1. Mg8As4Br3Cl (R-3m): PBE+D3 (remark: doubtful: the cell and its end members may not have kept one structure) excess enthalpy over a mechanical mixture of R-3m Mg2AsBr and R-3m Mg2AsCl 2.414 meV per atom